| crystal | space group | case | method | remark | ⁶⁷Zn HFC tensor eigenvalue of least magnitude [MHz] | principal component of A(⁶⁷Zn) with the second-largest absolute value [MHz] | ⁶⁷Zn A-tensor principal value (largest by magnitude) [MHz] |
|---|---|---|---|---|---|---|---|
| wurtzite ZnO | P6<sub>3</sub>mc, #186 | Pt on the Zn site (Pt<sub>Zn</sub>), charge +2, spin 1, about C3v symmetry, nucleus: Zn with 4 O at 1.94 to 2.02 Å, 3.36 Å from the atom with the most spin, mean of 6 alike | DFT-HSE06 | the ground state is unsure; the isotropic part lacks core polarization | -0.02 | -1.33 | -2.40 |